PdPt$_{3}$Si$_{4}$ in Pm was studied in LDA (remark: doubtful: it includes the strain energy of another functional's geometry), where its E$_{f}$ equals -0.70 eV per atom.
Within r2SCAN-L, ordered Ir$_{2}$Te$_{2.25}$S$_{0.75}$ in P1 (remark: doubtful: it includes the strain energy of another functional's geometry) is found to have an E$_{f}$ of -0.21 eV per atom.